AlAuF6 [R-3, #148] / RPA@r2SCAN (remark: doubtful: a missing or small moment may come from starting with too little spin, or none) / formation energy: -2.15 eV per atom
BaLaCuS3 [Cmcm, #63] / PBEsol / formation energy: -1.77 eV per atom